First-principles data

1. SrCaPdAg [F-43m]: r2SCAN occupation n_4d per Pd atom 9.7, barycentre of the filled part of the Pd 4d band referenced to the Fermi energy -2.66 eV, occupation n_4d per Ag atom 9.9, barycentre of the filled part of the Ag 4d band referenced to the Fermi energy -5.20 eV
2. Ba5Nd8Mn4O21 [I4/m]: r²SCAN+U occupation n_5p per Ba atom 5.9, DOS-weighted average of E − E_VBM over occupied Ba 5p states -12.67 eV, occupation n_5d per Nd atom 1.3, DOS-weighted average of E − E_VBM over occupied Nd 5d states -3.72 eV, occupation n_3d per Mn atom 5.2, DOS-weighted average of E − E_VBM over occupied Mn 3d states -2.94 eV
3. trigonal Al2 C1 N1 Ti4 [P-3m1]: r2SCAN occupation n_3d per Ti atom 2.8, barycentre of the filled part of the Ti 3d band referenced to the Fermi energy -2.33 eV, occupation n_3p per Al atom 2.4, barycentre of the filled part of the Al 3p band referenced to the Fermi energy -2.73 eV, occupation n_2p per C atom 3.3, barycentre of the filled part of the C 2p band referenced to the Fermi energy -3.44 eV
4. NaCaHgF6 [P42nm]: r2SCAN occupation n_5d per Hg atom 9.5, DOS-weighted average of E − E_VBM over occupied Hg 5d states -4.84 eV, occupation n_2p per F atom 5.7, DOS-weighted average of E − E_VBM over occupied F 2p states -2.09 eV
5. La2Ag3ZnGa4 [P-4m2]: r2SCAN occupation n_3d per Zn atom 9.9, barycentre of the filled part of the Zn 3d band referenced to the Fermi energy -7.30 eV, occupation n_4s per Ga atom 1.3, barycentre of the filled part of the Ga 4s band referenced to the Fermi energy -6.30 eV, occupation n_4p per Ga atom 2.5, barycentre of the filled part of the Ga 4p band referenced to the Fermi energy -2.39 eV
6. Li3TaO4 [P2/c]: r2SCAN occupation n_5d per Ta atom 2.4, DOS-weighted average of E − E_VBM over occupied Ta 5d states -3.33 eV, occupation n_2p per O atom 5.1, DOS-weighted average of E − E_VBM over occupied O 2p states -1.81 eV
7. monoclinic B4 Cu1 La2 Ni4 [C2/m]: r2SCAN occupation n_3d per Cu atom 9.6, barycentre of the filled part of the Cu 3d band referenced to the Fermi energy -3.45 eV, occupation n_2p per B atom 2.7, barycentre of the filled part of the B 2p band referenced to the Fermi energy -4.30 eV
8. monoclinic Co2 Ni4 Pd1 Se12 [C2/m]: r²SCAN+rVV10 occupation n_4p per Se atom 4.3, barycentre of the filled part of the Se 4p band referenced to the Fermi energy -3.63 eV
9. orthorhombic Ni1 O4 Si1 Zn1 [Cmcm]: r²SCAN+U occupation n_3d per Zn atom 9.9, DOS-weighted average of E − E_VBM over occupied Zn 3d states -4.85 eV, occupation n_3d per Ni atom 8.2, DOS-weighted average of E − E_VBM over occupied Ni 3d states -2.50 eV, occupation n_3p per Si atom 0.9, DOS-weighted average of E − E_VBM over occupied Si 3p states -4.88 eV
10. orthorhombic Ca1 Cu1 La1 Se3 [Cmcm]: r²SCAN+rVV10 occupation n_5d per La atom 1.9, occupation n_4f per La atom 0.2, DOS-weighted average of E − E_VBM over occupied La 4f states -1.39 eV, occupation n_3d per Cu atom 9.7, DOS-weighted average of E − E_VBM over occupied Cu 3d states -1.78 eV, occupation n_4p per Se atom 4.9
11. orthorhombic Ca1 N1 Sn1 Sr1 [Cmcm]: r2SCAN occupation n_5s per Sn atom 1.6, barycentre of the filled part of the Sn 5s band referenced to the Fermi energy -7.21 eV, occupation n_5p per Sn atom 3.0, barycentre of the filled part of the Sn 5p band referenced to the Fermi energy -2.17 eV, occupation n_2p per N atom 4.8, barycentre of the filled part of the N 2p band referenced to the Fermi energy -1.21 eV
12. tetragonal Ag3 Ba2 Bi4 Mg1 [P-4m2]: r²SCAN+rVV10 occupation n_6p per Bi atom 4.2, barycentre of the filled part of the Bi 6p band referenced to the Fermi energy -2.68 eV
13. trigonal S1 Zn1 [P3m1]: r2SCAN occupation n_3d per Zn atom 10, DOS-weighted average of E − E_VBM over occupied Zn 3d states -6.14 eV, occupation n_3p per S atom 5.2, DOS-weighted average of E − E_VBM over occupied S 3p states -2.63 eV
14. HoNiSn [P-62m]: r2SCAN occupation n_5d per Ho atom 2.3, barycentre of the filled part of the Ho 5d band referenced to the Fermi energy -2.41 eV, occupation n_3d per Ni atom 8.9, barycentre of the filled part of the Ni 3d band referenced to the Fermi energy -1.86 eV, occupation n_5s per Sn atom 1.3, barycentre of the filled part of the Sn 5s band referenced to the Fermi energy -7.94 eV
15. RhPt9Zn2 [P4/mmm]: r2SCAN occupation n_4d per Rh atom 8.2, barycentre of the filled part of the Rh 4d band referenced to the Fermi energy -2.82 eV, occupation n_5d per Pt atom 9.0, barycentre of the filled part of the Pt 5d band referenced to the Fermi energy -3.47 eV, occupation n_3d per Zn atom 10, barycentre of the filled part of the Zn 3d band referenced to the Fermi energy -7.22 eV
16. monoclinic Mn1 Ni2 Se3 [P2_1/m]: r²SCAN+rVV10 occupation n_3d per Ni atom 8.7, barycentre of the filled part of the Ni 3d band referenced to the Fermi energy -2.33 eV, occupation n_3d per Mn atom 5.5, barycentre of the filled part of the Mn 3d band referenced to the Fermi energy -3.20 eV, occupation n_4p per Se atom 4.6, barycentre of the filled part of the Se 4p band referenced to the Fermi energy -3.82 eV
17. monoclinic O24 Ti7 Zr5 [Pc]: r2SCAN occupation n_4d per Zr atom 1.7, DOS-weighted average of E − E_VBM over occupied Zr 4d states -3.12 eV, occupation n_3d per Ti atom 1.9, DOS-weighted average of E − E_VBM over occupied Ti 3d states -3.00 eV, occupation n_2p per O atom 4.9, DOS-weighted average of E − E_VBM over occupied O 2p states -2.17 eV
18. trigonal Ag1 O6 V1 W1 [P-31c]: r2SCAN occupation n_4d per Ag atom 9.7, DOS-weighted average of E − E_VBM over occupied Ag 4d states -1.76 eV, occupation n_3d per V atom 2.8, DOS-weighted average of E − E_VBM over occupied V 3d states -4.87 eV, occupation n_5d per W atom 3.0, DOS-weighted average of E − E_VBM over occupied W 5d states -5.78 eV
19. monoclinic C1 O3 Tl2 [C2/m]: r²SCAN+rVV10 occupation n_2p per O atom 4.7, DOS-weighted average of E − E_VBM over occupied O 2p states -3.27 eV
20. cubic La1 Mg1 Y1 Zn1 [F-43m]: r2SCAN occupation n_3d per Zn atom 10, barycentre of the filled part of the Zn 3d band referenced to the Fermi energy -6.93 eV
21. orthorhombic Bi1 Ca6 Ga2 [Immm]: r2SCAN occupation n_6p per Bi atom 4.7, barycentre of the filled part of the Bi 6p band referenced to the Fermi energy -2.54 eV
22. monoclinic Bi2 Ni1 Pd1 Sc2 [Pm]: r2SCAN occupation n_3d per Sc atom 1.8, DOS-weighted average of E − E_VBM over occupied Sc 3d states -2.43 eV, occupation n_3d per Ni atom 9.0, DOS-weighted average of E − E_VBM over occupied Ni 3d states -2.26 eV, occupation n_4d per Pd atom 9.3, DOS-weighted average of E − E_VBM over occupied Pd 4d states -4.05 eV
23. monoclinic O8 Rb8 Rh3 [C2/m]: r²SCAN+rVV10 occupation n_4p per Rb atom 6.0, barycentre of the filled part of the Rb 4p band referenced to the Fermi energy -11.27 eV, occupation n_4d per Rh atom 7.4, barycentre of the filled part of the Rh 4d band referenced to the Fermi energy -2.84 eV, occupation n_2p per O atom 5.0, barycentre of the filled part of the O 2p band referenced to the Fermi energy -3.62 eV
24. rhombohedral Be17 Nb2 [R-3m]: r2SCAN occupation n_4d per Nb atom 4.1, barycentre of the filled part of the Nb 4d band referenced to the Fermi energy -2.46 eV